First-principles data

[PBEsol ΔSCF on r2SCAN+rVV10 geometries] clean Ir(111), surface Ir atom (bonded to 9 Ir, and to Zn of the adsorbate; level with the adsorbate-free surface's top heavy atom; one of 3 alike) beside reacted ZnMe2 (split into CH3Zn (on Ir) and CH3 (on Ir)), adsorbed at a surface density of 0.98 × 10¹⁴ per cm² (remark: its lab check passed, but had no case like this; other products may be lower): EB(Ir 4f7/2) (EF = 0, calibrated to one experimental line) = 60.31 eV, Ir 4f7/2 relative binding energy (substrate line set to zero) = -0.49 eV
[RPBE ΔSCF on r2SCAN+rVV10 geometries] gaseous tris(acetylacetonato)iridium (Ir(acac)3), Ir atom (bonded to 6 O), isolated molecular species (remark: its lab check passed, but lacked some of these elements; its calibration, in a metal, may not carry over; less sure for a transition metal in a compound): Ir 4f7/2 CEBE (vs. vacuum, calibrated to one measured line) = 67.06 eV